Calculated properties

monoclinic In$_5$CPN$_3$ in Cm by GGA-PBEsol -> average distance d$_{avg}$ from P to the 6 nearest atoms 2.704 angstrom
orthorhombic TaSc$_4$P$_3$N$_2$ in Imm2 by r²SCAN -> average distance d$_{avg}$ from P to the 6 nearest atoms 2.561 angstrom